Simulation summary

Pt<sub>2</sub>Si (diplatinum silicide) (I4/mmm), +1% biaxial strain in the (001) plane
functional: GGA-PBE
electronic density of states near the Fermi level (within about 0.2 eV): 0.287 states/eV per atom
mean Fermi velocity ⟨v<sub>F</sub>⟩: 9.181 10⁵ m/s
energy relative to the unstrained structure: 3.074 meV/atom
average of the two in-plane principal stresses (tension taken as positive): 2.926 GPa

hcp magnesium
functional: GGA-PBEsol
electronic density of states near the Fermi level (within about 0.2 eV): 0.427 states/eV per atom
G<sub>H</sub>: 20.39 GPa
Young's modulus (Voigt–Reuss–Hill average): 51.90 GPa
elastic modulus C<sub>11</sub>: 65.74 GPa
elastic modulus C<sub>12</sub>: 26.62 GPa
elastic modulus C<sub>13</sub>: 21.78 GPa
experimental value: shear modulus 16.6 GPa (300 K), Young's modulus 44 GPa (hcp), C11 59.5 GPa (hcp), C12 26 GPa (hexagonal, single crystal), C13 20.8 GPa (hcp, single crystal, 298 K)

LiCu<sub>2</sub>Ge (Fm-3m)
functional: MS2
electronic density of states near the Fermi level (within about 0.2 eV): 0.226 states/eV per atom
mean Fermi velocity ⟨v<sub>F</sub>⟩: 11.01 10⁵ m/s

TaNb (Pm-3m), on the lattice of TaMo
functional: r²SCAN
electronic density of states near the Fermi level (within about 0.2 eV): 1.294 states/eV per atom
mean Fermi velocity ⟨v<sub>F</sub>⟩: 5.997 10⁵ m/s
polarization-averaged intraband plasma energy: 9.833 eV
⟨ρλ⟩ (orientational average): 3.819 10⁻¹⁶ Ω m²